{"formula": "Sr3Pd4Bi2Sb2", "sg": "P-3m1, no. 164", "case": "neutral Pd vacancy defect (3-fold site), calculated in a cell of 44 atoms", "xc": "GGA-PBEsol", "DOS near EF (about ±0.4 eV) [states/eV per atom]": 0.362}
{"formula": "KCaAs", "sg": "P4/nmm, no. 129", "xc": "GGA-PBEsol", "VRH shear modulus G [GPa]": 10.96, "Young's modulus E in the Hill approximation [GPa]": 28.46, "elastic modulus C11 [GPa]": 47.93, "elastic modulus C12 [GPa]": 3.54, "elastic modulus C13 [GPa]": 17.76}
{"formula": "YAg8(100)", "sg": "I4/mmm, no. 139", "case": "t_film = 8.8 Å", "xc": "r²SCAN", "theoretical E_gap [eV]": 0.0}
{"formula": "ordered Ga0.4Al0.6P(100)", "sg": "C2, no. 5", "case": "t_film = 4.3 Å", "xc": "GGA-PBEsol", "electron affinity [eV]": 4.6}
{"formula": "Ba2ThS6", "sg": "P42/nmc", "case": "(100) surface, 8.2 Å film", "xc": "r²SCAN", "electron affinity [eV]": 3.5}
{"formula": "TlSe-type InGaSe2", "sg": "I4/mcm", "xc": "HSE", "DOS near EF (about ±0.4 eV) [states/eV per atom]": 0.101}
{"formula": "VSn2S6", "sg": "R-3, no. 148", "xc": "rVV10", "atomic volume [Å³ per atom]": 22}
{"formula": "Cu6Al", "sg": "R-3m, no. 166", "xc": "HISS", "theoretical E_gap [eV]": 0.0}
{"formula": "Pt5Al", "sg": "P4/mmm", "case": "(110) surface, 9.8 Å film", "xc": "mBEEF", "remark": "doubtful: it includes the strain energy of another functional's geometry", "surface energy [J/m2]": 1.9}
{"formula": "WC-type NbN", "sg": "P-6m2", "case": "Ni substituting for Nb, 1 in 18", "xc": "HSE", "DOS near EF (about ±0.4 eV) [states/eV per atom]": 0.096}
{"formula": "La2RuIr3", "sg": "P6_3/mmc, no. 194", "xc": "GGA-PBEsol", "minimum optical phonon frequency ω_min at the Γ point (imaginary modes negative) [cm-1]": 59.03}
{"formula": "Hf2Ta5MoC6", "sg": "P1, no. 1", "case": "neutral Ta vacancy defect (site 4 of 5), calculated in a cell of 28 atoms", "xc": "r²SCAN", "mean outward displacement of first-shell atoms from the defect site [Å]": 0.055, "largest displacement of a host atom [Å]": 0.139}